CsSbTe4 (P21/m) by Boltzmann equation in r²SCAN+rVV10 → mean fractional phonon linewidth at T = 300 K from r²SCAN Boltzmann transport calculations 8.40 %
TiCu₄TeSe₃ (R3m), temperature: 300, bands: hse06, carriers: electrons, doping: 19 by phonons at Γ and the response to a field (r²SCAN) → zero-frequency dielectric constant ε(0) given to AMSET 11.1, effective polar phonon energy 24 meV